DFT results

Compound  Symmetry  System  Theory  Result
GeZrO4  No. 115  -  HSE03  calculated minimum vertical band gap 2.107 eV
Mg3MnZn2O6  No. 156  P3m1 ordering, 12% unlike pairs  HSE06  largest local magnetic moment (spin contribution) 4.019 Bohr magnetons
W2Se3S  -  2D form, in-plane εxx = εyy = +4.8%  PBE  conduction-band effective mass 0.29 m_0
Al4AsN3  No. 8  -  PBEsol  enthalpy of formation -0.9 eV atom⁻¹
Li2GaAlO4  Pc  +3% biaxial strain in the (001) plane  PBEsol  strain energy Es 8.702 meV/atom; average in-plane stress (σxx + σyy)/2 (tensile > 0) 4.641 GPa
Ca3NCl3  Pm-3m  at 2 GPa  HSE06@PBE  calculated electronic band gap 2.7 eV
NbO2Br  P4/mmm  -  MACE-MPA-0 (machine-learned potential)  average volume per atom 20 Å^3/atom
TaNbC2  No. 174  under 10 GPa  PBE  density of states within about 0.4 eV of the Fermi energy 0.517 states/eV per atom
In3I2Br  No. 187  -  PBE  harmonic average of the effective mass of holes over crystal directions 0.252 m_0; modulus of rigidity (Hill average) 4.58 GPa; VRH Young's modulus 12.44 GPa; elastic stiffness c11 17.04 GPa; elastic stiffness c12 11.54 GPa
spinel CdIn2O4  Fd-3m  on the lattice of ZnIn2O4  HSE06@PBE  calculated electronic band gap 2.7 eV
Al5PAs4  R3m  -  PET-MAD-S 1.6 (machine-learned potential)  compression modulus 70 GPa
SrPbZr2O6  No. 107  lattice parameters set to SrPbTi2O6 values  PBE  conduction-band effective mass 0.38 m_0